With r²SCAN, we obtain for AgAu2AsS4 (I-42m) a formation energy of 0.02 eV/atom.
With r²SCAN, we obtain for CoPd7Se8 (P-4) a formation energy of -0.34 eV/atom.
With r²SCAN, we obtain for monoclinic GaHf3N5 (No. 12) a formation energy of -1.57 eV/atom.
With SCAN, we obtain for orthorhombic CaLaGaP (No. 63) a formation energy of -1.13 eV/atom.